Computed values

Within rev-vdW-DF2, a supported cluster of 2 tin atoms on bare β-Si3N4(0001) (lowest-lying isomer found, unreacted with the support) (remark: the same calculation in r2SCAN+rVV10 missed its lab check; the surface is metastable, as it has a lower form) is found to have an Eb = [n E_adatom/slab − E_cluster/slab − (n − 1) E_slab]/n of 0.15 eV and a detachment energy of one atom to an isolated adatom of 0.30 eV. a 5-atom Ru cluster on hydroxylated monoclinic HfO2(-111), with 2.3 terminal OH and 2.3 bridging OH per nm² (lowest form found, unreacted with the surface) was studied in PBEsol (remark: the same calculation in r2SCAN+rVV10 missed its lab check; the intact adatom is only metastable; rests on an intact structure that is metastable against reacting with the surface), where its Eb = [n E_adatom/slab − E_cluster/slab − (n − 1) E_slab]/n equals 1.75 eV and its detachment energy of one atom to an isolated adatom equals 2.89 eV.